At the r2SCAN+rVV10 with HSE06 band edges level, C at an interstitial site in tungstenite (WS2) (space group P63/mmc, #194) shows a zero-phonon line energy E_ZPL for capture of an electron by the defect with charge 0 of 0.95 eV, a reorganisation energy λ for electron capture by a centre of charge 0 of 0.50 eV, an avg. phonon energy (e⁻ capture at q = 0) of 24 meV, a lower bound on the Huang–Rhys factor S for electron capture in charge state 0 of 21.2, a classical barrier height Eb for radiationless electron capture at defect charge 0 of 0.10 eV and a free-to-bound emission peak (radiative electron capture, initial q = 0) of 0.45 eV.